Calculated properties

At the r²SCAN+rVV10 level, Sr3AsCl3 [No. 221] shows a volume per atom of 31.7 Å³ per atom.

At the r²SCAN level, YAu3Si2 [No. 12] shows an ε_2^inter(0.5 eV) of 66, an ε_2^inter(0.75 eV) of 41, an ε_2^inter(1 eV) of 31, an ε_2^inter(1.25 eV) of 30, an ε_2^inter(1.5 eV) of 25 and an ε_2^inter(2 eV) of 18.

At the r²SCAN level, Ba2Ag2Au [C2/m] shows a number of electrons in occupied 5p states per Ba atom of 6.0, a centroid of the occupied Ba 5p PDOS (E_F = 0) of -14.29 eV, a number of electrons in occupied 4d states per Ag atom of 9.9, a centroid of the occupied Ag 4d PDOS (E_F = 0) of -4.91 eV, a number of electrons in occupied 5d states per Au atom of 9.8 and a centroid of the occupied Au 5d PDOS (E_F = 0) of -4.51 eV.

According to r²SCAN, BaSn2 [No. 194] has a mean atoms-in-molecules (AIM) basin volume for Ba of 31.2 Å^3 and a mean atoms-in-molecules (AIM) basin volume for Sn of 38.5 Å^3.

According to r²SCAN, Sc2RuIrGa4 [No. 38] has a number of electrons in occupied 4s states per Ga atom of 1.1, a centroid of the occupied Ga 4s PDOS (E_F = 0) of -6.97 eV, a number of electrons in occupied 4p states per Ga atom of 2.3 and a centroid of the occupied Ga 4p PDOS (E_F = 0) of -3.33 eV.

At the r²SCAN level, Zr6VRu5 [No. 71] shows a magnetization M of 0.00 μB per atom.

At the r²SCAN level, LaAgAu4Ga2 [No. 166] shows a number of electrons in occupied 5d states per Au atom of 9.6, a centroid of the occupied Au 5d PDOS (E_F = 0) of -4.76 eV, a number of electrons in occupied 4s states per Ga atom of 1.4, a centroid of the occupied Ga 4s PDOS (E_F = 0) of -6.41 eV, a number of electrons in occupied 4p states per Ga atom of 2.4 and a centroid of the occupied Ga 4p PDOS (E_F = 0) of -3.52 eV.

According to r²SCAN+U, BaMoF5 [C2/c] has a ⟨q_Bader⟩(Ba) of 1.76 e, a ⟨q_Bader⟩(Mo) of 2.19 e and a ⟨q_Bader⟩(F) of -0.79 e.

At the r²SCAN level, KAl(CO3)2 [No. 148] shows a basal-plane hole effective mass of 5.9 m₀.

At the r²SCAN shifted to the HSE06 gap level, KZnP3O9 [R3] shows a n(0) of 1.52, an electronic dielectric constant of 2.31, a n(589 nm) of 1.53, a birefringence in the long-wavelength limit of 0.017, a birefringence Δn at 589 nm of 0.018 and a reciprocal dispersive power of 81.

At the r²SCAN level, Ba2Zn3Sn [No. 69] shows a ratio of absorption cross-section to particle volume for a small sphere suspended in water at wavelengths of 400 to 700 nm of 23 μm²/μm³ and a ratio of absorption cross-section to particle volume for a small sphere suspended in water at wavelengths of 700 to 1350 nm of 7.9 μm²/μm³.

According to r²SCAN, Pd12Cu6Ge [R-3] has a mean atoms-in-molecules (AIM) basin volume for Pd of 15.2 Å^3, a mean atoms-in-molecules (AIM) basin volume for Cu of 11.4 Å^3 and a mean atoms-in-molecules (AIM) basin volume for Ge of 13.1 Å^3.

According to r²SCAN+rVV10, Na2Al2Te3S [No. 5] has an energy offset between the first and second valence bands of 0.45 eV.

According to r²SCAN, YSc5Zn4 [P4/mmm] has an unscreened plasma energy of the conduction electrons of 3.06 eV, a smallest eigenvalue of the unscreened plasma frequency tensor of 2.28 eV, a first (lowest) plasmon energy of 12.93 eV, a −Re(ε)/Im(ε) at a wavelength of 633 nm of 0.04, an α_s (opaque sample) of 46 % and a T_vis of a 10 nm film of 32 %.

According to r²SCAN, BiCm3Ru4O14 [No. 5] has a number of electrons in occupied 6s states per Bi atom of 1.8, a centroid of the occupied Bi 6s PDOS (E_VBM = 0) of -9.25 eV, a number of electrons in occupied 6p states per Bi atom of 1.2, a centroid of the occupied Bi 6p PDOS (E_VBM = 0) of -5.30 eV, a number of electrons in occupied 6d states per curium atom of 1.1 and an occupied Cm 6d band center relative to the VBM of -4.88 eV.

At the r²SCAN+rVV10 level, C3H5CuN4S [No. 14] shows an electron effective mass parallel to the layers of 5.2 m₀, a DOS effective mass m_d* of the conduction band of 14 m₀, a N_C (300 K) of 1.3e+21 cm⁻³, an energy of the next conduction band above the lowest one of 0.00 eV, a hole effective mass m_h* of 4.2 m₀ and an in-plane hole effective mass of 2.9 m₀.

According to r²SCAN, Ga2O3 (gallia) [No. 148] has an elastic tensor component C11 of 398 GPa, an elastic tensor component C12 of 162 GPa, an elastic tensor component C13 of 91.5 GPa, an elastic tensor component C33 of 276 GPa, an elastic tensor component C44 of 67.0 GPa and an elastic tensor component C14 of 4.5 GPa.

At the r²SCAN level, Zr3RhGa5 [P-62m] shows an unscreened plasma energy of the conduction electrons of 3.17 eV, a smallest eigenvalue of the unscreened plasma frequency tensor of 2.90 eV, a first (lowest) plasmon energy of 15.73 eV, an α_s (opaque sample) of 48 %, a T_vis of a 10 nm film of 17 % and a width of the hyperbolic frequency range of 0.00 eV.

According to r²SCAN, neptunium-237 Mössbauer spectra of LaY2NpO8 [No. 10] has a chemical isomer shift of neptunium with respect to NpAl2 of -68 mm/s.

According to r²SCAN, AgCuIn2Sn2S8 [No. 44] has a theoretical band gap of 0.76 eV.

According to r²SCAN+rVV10, Cs2MgCl4 [No. 62] has an elastic tensor component C44 of 4.2 GPa, an elastic tensor component C55 of 7.1 GPa and an elastic tensor component C66 of 6.6 GPa.

According to r²SCAN+rVV10, Cs2NpSe2Br2 [I4/mmm] has a basal-plane hole effective mass of 0.45 m₀.

According to r²SCAN+rVV10, Tm2GeAt2 [P-3m1] has an energy offset between the first and second valence bands of 0.00 eV.

According to HSE06, C11H12Cl3N2O2PS [No. 2] has a theoretical smallest direct band-gap energy E_g,dir of 4.29 eV and a bandgap calculated with spin–orbit coupling (SOC) of 4.26 eV.